formula & case & method & remark & quadrupole coupling C_Q of ¹⁷O [MHz] & field-gradient asymmetry η \\
\hline
amorphous phase of InGaZnO4 (3 K/ps quench) & O atom (of a hydroxyl; neighbours Zn at 1.95 Å (which has 4 O), In at 2.17 Å (4 O); H at 0.984 Å; 0.98 Å from the defect) at interstitial H (charge -1; as a hydroxyl; nearest metals Ga at 2.5 Å, Zn at 2.5 Å, In at 2.6 Å, In at 2.6 Å and Zn at 3.3 Å) & HSE06 on r²SCAN geometries & such values missed their lab check; a learned potential made the glass; it may ionize in a larger cell; metals trap two of the electrons, and in HSE06 such forms are almost never as stable as charge +1 & -4.51 & 0.76 \\